DFT results

Compound	Space group	System	Functional	Calculated direct gap E_g,dir [eV]
Zr2Se3Te	Cc	-	HISS+SOC	0.577
orthorhombic ordered AgTe₀.₅S₀.₅	Cmc2₁	(100) face, 6.7 Å thick	HSE12s	1.369
ferruccite (sodium tetrafluoroborate)	-	(100) face, 6.8 Å thick	DFT (PBEsol)	7.910
orthorhombic RbTlAu₂I₄	I222	(010) face, 4.3 Å thick	HSE06 hybrid DFT	3.781